DFT (r2SCAN) predicts that barium interstitial in hydrogenated silicon nitride glass (SiN:H), 20 at.% hydrogen (in the 0 charge state, mean over the most stable site of each cell) (remark: this method missed its lab check; the glass is a bond-switching model) has a nearest-neighbor distance of Ba of 2.52 Å. harmonic transition-state theory on r²SCAN+rVV10//rev-vdW-DF2 gives Mo(C2H5)F3* → Mo(C2H5)F2* + F* on Mo(110) (remark: the same calculation in rev-vdW-DF2 missed its lab check on barriers; the saddle has no imaginary mode on a rigid slab) a log10 of the rate constant of the forward reaction in s⁻¹ at 200 °C of 7.9, a log10 of the rate constant of the forward reaction in s⁻¹ at 300 °C of 8.9, a log10 of the rate constant of the forward reaction in s⁻¹ at 400 °C of 9.6 and a log10 of the reverse rate coefficient in s⁻¹ per surface site at 300 °C, for unit coverages of the reacting species of 8.3. PW6B95-D3(BJ)//ωB97X-D3(BJ) predicts that the gas-phase ligand-exchange reaction Rh(CH2CHCH2)3 + SiH2I2 → Rh(CH2CHCH2)2I + SiH2ICH2CHCH2 (remark: not checked against measurements) has a 298 K reaction enthalpy of -17.4 kJ/mol. ωB97M(2)//PBE0-D3(BJ) gives the gas-phase reaction SiHMe3 + NH3 → SiHMe2(NH2) + CH4 a ΔH_298K for the reaction of -56.0 kJ/mol. PBE0-D3(BJ) gives the gas-phase reaction SbCl2I → SbCl2 + I a bond strength as the dissociation enthalpy at T = 298 K of 212.8 kJ/mol and a reaction entropy at 298 K and 1 bar of 125 J/(mol K). DFT (r2SCAN) gives an O atom (bonded to 3 In and 1 Zn; 3.33 Å from the defect) at interstitial H (charge -1; as H on metal; nearest metals Zn at 1.7 Å, Zn at 1.7 Å, Ga at 2.5 Å, Zn at 3.0 Å and Ga at 3.2 Å) in amorphous mixed oxide of indium, gallium and zinc in the atomic proportions 1:1:2 (remark: such values missed their lab check; a learned potential made the glass; usually not the lowest form at this charge) a ¹⁷O C_Q of -2.61 MHz and a η (EFG) of 0.75. a collision-limit estimate on PBE0-D3(BJ) predicts that the gas-phase reaction AuCl(N2) → AuCl + N2 (remark: not checked against measurements) has a log10 of an upper bound on the high-pressure rate constant in s⁻¹ at 200 °C of 4.4, a log10 of an upper bound on the high-pressure rate constant in s⁻¹ at 300 °C of 6.6 and a log10 of an upper bound on the high-pressure rate constant in s⁻¹ at 400 °C of 8.2. harmonic transition-state theory on optB88-vdW//rev-vdW-DF2 gives bond cleavage in MoOCl4* forming MoCl4* + O* on Si-terminated tetragonal MoSi2(112) after preadsorption of 12.1 O atoms nm⁻² (surface cell area 1.24 nm²) (remark: the same calculation in rev-vdW-DF2 missed its lab check on clean surfaces' barriers; the surface itself rearranges; an adsorbed state may be short-lived; it may split as it lands; the layer has a lower arrangement that the search missed; the barrier may be too high, as the path starts above the reactants' lowest state; may include a further rebuilding of the surface; may be too fast, as any rise to the separated fragments isn't counted) a log10 of the rate constant of the forward reaction in s⁻¹ at 200 °C of -14.9, a log10 of the rate constant of the forward reaction in s⁻¹ at 300 °C of -9.9 and a log10 of the rate constant of the forward reaction in s⁻¹ at 400 °C of -6.3. r²SCAN+rVV10 gives a surface Ir atom (bonded to H and 9 Ir, and to Si of the adsorbate; 0.2 Å above the adsorbate-free surface's top heavy atom; one of 3 alike) beside reacted SiH4 (split into SiH (on Ir) and 3 × H (on Ir)) on clean Ir(111) (0.98 nm⁻² coverage) (remark: other products may be lower) an Ir–H bond length of 1.60 Å, a lower end of the Ir–Ir bond-length range of 2.66 Å, a largest bond length d(Ir–Ir) of 2.87 Å and an Ir–Si bond length to the adsorbate of 2.32 Å. transition-state theory on optB88-vdW//r²SCAN+rVV10 (no better than guessing on published processes) gives the initial uptake of HfCl4 after the inhibitor butyltrihydroxysilane (100 Pa; a layer with a one-molecule gap in each cell wherever it stays) on bare W(110) versus amorphous Si3N4 with 4.3 NH2 and 4.3 NH per nm² (precursor at 10 Pa) (remark: r2SCAN+rVV10 missed its lab check on sticking probabilities; first steps on ideal surfaces, not a film's selectivity; one patch of a glass that a learned potential made; the slab has a lower form; this approach missed its lab check on selectivity; uptake on Si3N4 may be too high; uptake on W(110) is rough) a log10[uptake rate on W(110) / uptake rate on Si3N4] at 150 °C of -7.3, a log10[uptake rate on W(110) / uptake rate on Si3N4] at 250 °C of -6.9 and a log10[uptake rate on W(110) / uptake rate on Si3N4] at 350 °C of -6.7. r²SCAN+rVV10 predicts that an adsorbed Ge monomer on graphene has a shortest adatom–C bond length at the global-minimum site of 2.47 Å, a zad − z_top(clean) at the lowest-energy site of 2.56 Å, a Bader charge at the preferred adsorption site of 0.10 e and a magnitude of the adatom's Hirshfeld magnetic moment (spin only) at the lowest-energy site of 1.53 Bohr magnetons. DFT (r2SCAN) gives O interstitial in amorphous In-Ga-Zn-O (In:Ga:Zn = 1:2:1) (site of a peroxide dumbbell at defect charge 0, one O lying 1.89 Å from Ga and 2.09 Å from Zn, its partner 2.03 Å from Zn and 2.16 Å from In) (remark: a learned potential made the glass; not checked against measurements, and a related check on crystals missed; a single hole may be bound too weakly; one site in one model; a lower form of another sort isn't counted) a correlation energy U including structural relaxation of -1.14 eV. B2GP-PLYP-D3(BJ)//ωB97X-D3(BJ) gives dissociative electron attachment to gas-phase LiCl yielding Cl⁻ and Li (remark: not checked against measurements) a thermochemical threshold at 0 K of 1.19 eV. optB88-vdW//rev-vdW-DF2 predicts that CH3F adsorbed on the (010) surface of NiSi with mixed Ni/Si termination (lattice parameters b < a < c) (remark: the same calculation in rev-vdW-DF2 missed its lab check) has an E_ads (negative if bound) of -0.25 eV and an E_form (ref. CH4(g), HF(g), H2(g)) of 0.82 eV. HSE06-D3(BJ)//r²SCAN+rVV10 gives the ligand transfer F* + AlH(CH3)2 → H* + AlF(CH3)2, which hands H to the added Al atom (originally bonded to 5 F) on α-AlF3(01-12) with one added AlF3 unit (1.92 nm² cell) (remark: r2SCAN+rVV10 missed its lab check on barriers; a lower path may exist; no saddle was found; the barrier may be largely the molecule's release from another site) an activation energy from the adsorbed state of 2.20 eV. ωB97M-V//ωB97X-D3(BJ) predicts that the gas-phase dissociative ionization e⁻ + Al(NMe2) → Al + NMe2⁺ + 2 e⁻ (remark: not checked against measurements; a ground state's spin is unsure; the ion is taken intact, though it has a lower isomer) has a thermochemical threshold at 0 K of 12.62 eV. PBE0-D3(BJ)//ωB97X-D3(BJ) predicts that the gas-phase dissociative ionization e⁻ + RhCp(NMe3) → Rh(NMe3) + Cp⁺ + 2 e⁻ (remark: not checked against measurements) has a thermochemical threshold at 0 K of 11.69 eV. r²SCAN+rVV10 predicts that the 180° domain boundary on (21-30) in wurtzite AlN (an IDB* broken by a kink at every 2.5 cells, which steps forward by shifting these kinks along, with both directions across the polar axis strained by +4%) (remark: not checked against measurements; small changes of the gap are unreliable) has a theoretical band gap Eg (of a single domain, on the supercell's k-mesh) of 4.06 eV, a theoretical band gap Eg (with the walls, on the supercell's k-mesh) of 3.96 eV, an E_VBM − E_VBM(single domain) of 0.07 eV and a conduction band minimum relative to that of a single domain of -0.03 eV. hybrid DFT (HSE06) predicts that an O vacancy with added F near the interface of amorphous Al2O3 on amorphous In3GaZn2O8 (2.6 Å into the amorphous In3GaZn2O8 from interface 1) (remark: one site in one model; the defect moves or rebonds away from this site; a lower structure may be missing; not checked against measurements) has a binding energy of F relative to interstitial F at 5.9 Å into the amorphous In3GaZn2O8, positive for bound, EF at the a-In3GaZn2O8 VBM of 1.56 eV and a F dissociation energy to interstitial F 5.9 Å into a-In3GaZn2O8, EF at mid-gap of a-In3GaZn2O8 of 1.56 eV. r²SCAN+rVV10 predicts that the etch step SF6(g) → 2 F (each on 2 Cu) + SF4 (on 1 Cu), where the SF4 is held only through its F, with no bond from its S to the surface (SF6 breaking its S-F bond) on clean Cu(110) (1.08 nm² surface cell) (remark: not checked against measurements) has an activation energy from the adsorbed state of 0.15 eV, a relative energy of the transition state, with the separated reactants as zero of -0.13 eV, a reverse barrier of 3.05 eV and a largest cumulative energy rise between any state and a later one on the reaction pathway of 0.15 eV. HSE06 ΔSCF predicts that an Al atom (bonded to 5 O at 1.79 to 1.93 Å; 5.3 Å into the amorphous Al2O3 from the interface) in a stack of a-Al2O3/a-InGaZnO4 stack (remark: atoms' shifts narrowly missed their lab check; one small model of the interface; the frozen core made Al's shifts 12% off in test molecules) has an Al 2p core-electron binding energy shift (ΔCEBE), with the a-Al2O3 interior average set to zero of 0.00 eV. TASK on r²SCAN+rVV10 geometries predicts that 2H-MoSe2 (P63/mmc) with P on 1.56% of the Se sites (5.0×10²⁰ cm⁻³) (bulk layered crystal, periodic array of neutral dopants, at the undoped r2SCAN+rVV10 lattice, no spin-orbit coupling) (remark: not checked against measurements; the sampled k-points may miss some valleys) has an EV − EF (undoped host with the same number of holes in jellium) of 0.253 eV. RPBE at r²SCAN's lattice predicts that F on O's site next to interstitial H in ZrSiO4 (I41/amd) (charge -1, C1 symmetry, local vibrational mode: the 3rd highest of 4, a bend or wag of H across its bond to Si, in a phonon gap) (remark: its lab check passed, but had no case like this) has a mode frequency (harmonic) of 807 1/cm. harmonic transition-state theory on r²SCAN+rVV10//rev-vdW-DF2 gives the AlH(CH3)2Cl + CoCl → Al(CH3)2Cl + CoHCl reaction with all species adsorbed on Al/Co-terminated CoAl(110) (remark: the same calculation in rev-vdW-DF2 missed its lab check on barriers; the energy of spin polarization is rev-vdW-DF2's; the program warned about an electronic state; may be too high, as its change with spin is borrowed; the path may rise further; only an estimate, as no saddle converged; the slab's lower magnetic state isn't used) a log10 of the forward rate constant in s⁻¹ at 200 °C, per site at unit coverages of 4.5, a log10 of the forward rate constant in s⁻¹ at 300 °C, per site at unit coverages of 5.7, a log10 of the forward rate constant in s⁻¹ at 400 °C, per site at unit coverages of 6.5 and a log10 of the reverse rate coefficient in s⁻¹ per surface site at 300 °C, for unit coverages of the reacting species of 6.4.